Calculated properties

Compound; Space group; Case; Functional; Remark; Average change in gallium 2p binding energy from its perfect-crystal value for 2 atoms 3.5 Å from the defect center (initial-state approximation) [eV]; Average change in gallium 2p binding energy from its perfect-crystal value for 4 atoms 5.2 Å from the defect center (initial-state approximation) [eV]; Initial-state Ga 2p BE shift vs. pristine bulk (one atom, 5.9 Å from defect center) [eV]
zinc-blende gallium monoarsenide; #216; tin–copper defect pair (SnGa–CuGa), net charge -1 e; r2SCAN meta-GGA; "such values missed their lab check, which had only other elements; one k-point can split like atoms by about 0.3 eV"; -0.29; -0.39; -0.40